Simulation summary

Crystal, Case, Functional, Remark, "ε(+2/+1) − E_VBM, In0.5Ga0.5As [eV]"
O-vacancy defect near the Al2O3–In0.5Ga0.5As(001) (cation-terminated) interface, "0.8 Å into the amorphous Al2O3 from interface 2, the lower cation-terminated (001) face of In0.5Ga0.5As against Al2O3, at a site bonded to 1 Al + 1 Ga + 1 In", TASK, one site in one model; a metastable level in HSE06; includes a wider rearrangement of the stack; a lower structure may be missing; the same calculation in HSE06 missed its lab check, 0.04